First-principles data

amorphous SiO2 film surface with an areal OH density of 4.1/nm², reaction O-H* + Si(NCO)4 → O-Si(NCO)3* + HNCO at a full inhibitor layer of (dimethylamino)trimethylsilane (bound by SiMe3(NMe2) + H* → SiC3H9* + C2H7N; 2.8 per nm²), 1.45 nm² cell by r²SCAN+rVV10 (remark: one patch of a glass that a learned potential made; the slab has a lower form) -> r‡(H–N) for the reacting atoms 1.17 angstrom, r‡(Si–O) for the reacting atoms 1.81 angstrom, r‡(O–H) for the reacting atoms 1.30 angstrom, r‡(Si–N) for the reacting atoms 1.98 angstrom